At the DFT (LDA) level, the Ca-Pt compound Ca7Pt3 (P6_3mc) shows a formation energy of -0.71 eV per atom.
At the DFT-r2SCAN level, the (01-15) surface of Zn3Al3O8 (R-3m) shows a surface energy of 1.50 J/m².
According to r2SCAN+rVV10, the (110) surface of indium aluminum arsenide In7AlAs8 (F-43m) has a surface energy of 0.72 J/m².
At the a hydrogen-like model (on r2SCAN's band mass) level, an Al-for-Ca substitution (Al_{Ca}) in strontium calcium cadmium fluoride SrCaCdF6 (P4/nmm) (remark: a hydrogen-like estimate) shows a Al's donor level below the conduction-band bottom, by HSE06 of 0.17 eV and a defect's deepest level by HSE06, from the nearer band edge of 0.17 eV.